Calculated properties

| Compound | System | Method | Remark | Work function Φ of the uncoated substrate [eV] |
|---|---|---|---|---|
| unmodified aluminum (111) | ordered monolayer of the carboxylic acid C7H5F9O2 (R-COOH → RCOO* + ½ H2, R = 1H,1H,2H,2H-perfluorohexyl), 2.9 molecules per nm², 1 per cell | optB88-vdW on rev-vdW-DF2 geometries | not checked against measurements; noisy by about 0.05 eV | 4.20 |